Calculated properties

4H-SiC (P6$_{3}$mc, No. 186), chlorine-hydrogen pair (Cl$_{\mathrm{C}}$–H$_{\mathrm{i}}$), on the hexagonal site of C, net spin 0 μB at charge 0 and 1 μB at charge -1 / HISS (remark: depends on the cell's size) / mass-weighted displacement ΔQ between the charge states (0/-1) 1.55 amu^½ Å / largest displacement of an atom between the charge states (0/-1) 0.27 Å
ZB GaAs, tellurium-vacancy pair (TeAs–VGa), net spin 2 μB at charge 0 and 1 μB at charge -1 / DD-r²SCAN / mass-weighted displacement ΔQ between the charge states (0/-1) 2.92 amu^½ Å / largest displacement of an atom between the charge states (0/-1) 0.13 Å